Q: What does r²SCAN+D3(BJ) give for CsInO<sub>4</sub>RbSc [P2/m]?
A: The formation energy is -2.31 eV/atom.

Task: estimate the HSE06 hybrid DFT result for BiGa<sub>2</sub>P [P-4m2] (at the lattice parameters of Ga<sub>2</sub>PSb).
Answer: theoretical E<sub>g</sub> (direct) 0.190 eV

Task: estimate the r2SCAN meta-GGA result for BrF<sub>2</sub>Na [P6<sub>3</sub>/mmc] (uniaxially strained by -1.5% along [0001]).
Answer: theoretical E<sub>g</sub> (direct) 2.061 eV

Q: What does optB86b-vdW give for Ag<sub>3</sub>La<sub>2</sub>Pt<sub>4</sub>Zn [C222] (+2% biaxial strain in (100), no Poisson relaxation)?
A: The mean density of states in a window of roughly ±0.2 eV centred on E<sub>F</sub> is 0.365 states/eV per atom.

Task: estimate the MACE-MPA-0 (machine-learned potential) result for Cl<sub>6</sub>CsV [F-43m].
Answer: formation energy -1.41 eV/atom

Q: What does evGW@r²SCAN give for HgPbS<sub>2</sub> [Pmc2<sub>1</sub>]?
A: The theoretical energy band gap is 1.82 eV.

Q: What does r²SCAN+SOC give for Al<sub>2</sub>C<sub>4</sub>Mo<sub>3</sub>V<sub>3</sub> [P-3m1]?
A: The formation energy is -0.35 eV/atom.

Q: What does r²SCAN+rVV10 give for BrCoF [P2<sub>1</sub>/m]?
A: The lattice parameter a is 5.612 Å, the cell length b is 3.477 Å, the c is 6.021 Å, the ρ is 4.723 g/cm3, the nearest-neighbor distance averaged over all atoms is 2.184 Å and the average distance d<sub>avg</sub> from Co to the 3 nearest atoms is 2.075 Å.